Calculated properties

CoAg₃ in Pmm2 / PBEsol / density of states within about 0.2 eV of the Fermi energy: 0.987 states/eV per atom / average Fermi velocity: 2.617 10⁵ m/s / spin polarization around the Fermi energy: -71.79 % / largest on-site spin moment: 1.727 Bohr magnetons
trigonal Te in P3₁21 / PBEsol / lowest zone-centre optic mode frequency (negative when imaginary): 81.41 cm-1